Pd12In3Sb [P4/mmm], neutral Sb-on-In antisite defect (SbIn) (site 1 of 2), calculated in a cell of 32 atoms by HISS → density of states within about 0.4 eV of the Fermi energy 0.271 states/eV per atom
V4Mo5 [C2/m], neutral Mo-site vacancy (v_{Mo}) (site 2 of 3), calculated in a cell of 36 atoms by GAM → density of states within about 0.4 eV of the Fermi energy 0.858 states/eV per atom
Au9Ag2Sn [P4/mmm] by vdW-DF3-opt1 → density of states within about 0.4 eV of the Fermi energy 0.342 states/eV per atom
ZrIr [P2_1/m], neutral Zr-on-Ir antisite defect (ZrIr) (14-fold site), calculated in a cell of 32 atoms by HISS → density of states within about 0.4 eV of the Fermi energy 0.406 states/eV per atom
W3VSe8 [P-6m2] by TM → density of states within about 0.4 eV of the Fermi energy 0.162 states/eV per atom, spin polarisation near the Fermi level -21.24 %, largest local magnetic moment (spin contribution) 0.927 μB
MoVS3Se, substitutional I on the S site (I_{S}) (site 2 of 3) in a sheet, 8.33% I-doped by GGA-PBEsol → density of states within about 0.4 eV of the Fermi energy 0.489 states/eV per atom
MnIr2Al3 [P4/mmm] by LDA+SOC → density of states within about 0.4 eV of the Fermi energy 0.389 states/eV per atom, largest local magnetic moment (spin contribution) 2.129 μB, largest magnitude of the atomic orbital moment μ_L 0.048 μB
WMoPd4 [P4/mmm], Nb substituting for W, 1 in 9 by HSE06 hybrid DFT → density of states within about 0.4 eV of the Fermi energy 0.584 states/eV per atom
Hf8Si [I4/mmm], substitutional Zr on the Hf site (ZrHf) (next to 10 Hf and 2 Si), 1-in-24 replacement by DFT-LDA → density of states within about 0.4 eV of the Fermi energy 1.022 states/eV per atom
TiPtS3Te [P3m1] by r²SCAN+rVV10 → density of states within about 0.4 eV of the Fermi energy 0.455 states/eV per atom
La2PtPd5 [Pbam], neutral La vacancy, 32-atom cell by rev-vdW-DF2 → density of states within about 0.4 eV of the Fermi energy 0.650 states/eV per atom
CoTeBr [Pmmn], neutral Br-on-Te antisite defect (BrTe), calculated in a cell of 24 atoms by rVV10 → density of states within about 0.4 eV of the Fermi energy 0.716 states/eV per atom, spin polarisation near the Fermi level -3.87 %, total spin magnetic moment of the cell 0.937 μB, largest local magnetic moment (spin contribution) 0.521 μB
TiSn2S2Te2Se2 [C2/m] by r²SCAN+D3(BJ) → density of states within about 0.4 eV of the Fermi energy 0.266 states/eV per atom, ΔH_mix relative to TiSn2S2Se4 (C2/m) and TiSn2S2Te4 (C2/m) 9.574 meV/atom
ScCoBN [P4/nmm] by GGA-PBEsol → density of states within about 0.4 eV of the Fermi energy 0.365 states/eV per atom
Ag9Al2Sn [P4/mmm], neutral Ag-site vacancy (VAg) (site 2 of 4), calculated in a cell of 24 atoms by WC → density of states within about 0.4 eV of the Fermi energy 0.318 states/eV per atom
CoPt3 [Pmmm] by r2SCAN meta-GGA → density of states within about 0.4 eV of the Fermi energy 1.014 states/eV per atom, spin polarisation near the Fermi level -26.02 %, largest local magnetic moment (spin contribution) 2.258 μB; vs experiment: CoPt3 (L1_2 ordered, Pm-3m): ordered moment = 1.64 μB (for Co, bulk, chemically ordered, polarized neutron scattering)
Sc3Pd2NiSn3 [P31m], In substituting for Sn, 1 in 9 by r²SCAN+SOC → density of states within about 0.4 eV of the Fermi energy 0.339 states/eV per atom
Hf4AlC2Te [P-6m2], neutral Al-on-Hf antisite defect (AlHf) (site 1 of 2), calculated in a cell of 32 atoms by revTPSS → density of states within about 0.4 eV of the Fermi energy 0.295 states/eV per atom
Ba2SrCa [P4mm], neutral Ba interstitial, 32-atom cell by HSE06 hybrid DFT → density of states within about 0.4 eV of the Fermi energy 1.098 states/eV per atom
Sc2TiRh5B2 [P4/mbm], substitutional Ta on the Sc site (TaSc), 1-in-8 replacement by DFT-LDA → density of states within about 0.4 eV of the Fermi energy 0.415 states/eV per atom
SnPb [I-4m2] by r2SCAN meta-GGA → density of states within about 0.4 eV of the Fermi energy 0.512 states/eV per atom, mixing energy relative to Sn and Pb in the I41/amd structure 27.10 meV/atom
Hf3Si [I4/mmm], neutral Hf-site vacancy (VHf) (site 1 of 2), calculated in a cell of 36 atoms by optPBE-vdW → density of states within about 0.4 eV of the Fermi energy 0.857 states/eV per atom
Mg2Pd8Zn [P4/mmm], Pt substituting for Pd (site 1 of 3), 1 in 32 by HSE06 hybrid DFT → density of states within about 0.4 eV of the Fermi energy 0.501 states/eV per atom
KU2Se6 [Immm], substitutional Ta on the U site (TaU), 25% Ta-doped by BEEF-vdW → density of states within about 0.4 eV of the Fermi energy 0.802 states/eV per atom, spin polarisation near the Fermi level 81.67 %, total spin magnetic moment of the cell 6.598 μB, largest local magnetic moment (spin contribution) 2.127 μB